DFT results

compound; space group; functional; remark; top optical phonon [cm⁻¹]
ScAlO₃ (scandium aluminate); No. 26; PET-OMat-S (machine-learned potential); without LO-TO splitting; 842